Calculated properties

formula	case	theory	remark	adsorption energy (negative if bound) [eV]
AlMe3 adsorbed on α-quartz SiO2(0001) with 9.7 geminal silanols per nm²	molecularly adsorbed at 0.70 per nm²	CCSD(T)-corrected RPA+rSE//r2SCAN+rVV10	not checked against measurements; counts from the monomer, though the vapour can be largely dimers	-0.89
H2O adsorbed on Cl-terminated Si(100)-(2×1) with one Cl per dimer atom	molecularly adsorbed at 0.85 per nm²	r2SCAN+rVV10	not checked against measurements	-0.39
acetylacetone (enol) adsorbed on fluorinated α-Al2O3(0001), with 15.3 bridging F per nm²	molecularly adsorbed at 0.73 per nm²	rev-vdW-DF2//r2SCAN+rVV10	not checked against measurements	-0.39
EtOH adsorbed on fluorinated monoclinic HfO2(-111), with 18.3 F per nm²	molecularly adsorbed at 0.76 per nm²	RPA@PBEsol//r2SCAN+rVV10	not checked against measurements; the surface is metastable, as it has a lower form; a bond of the surface opens	-1.35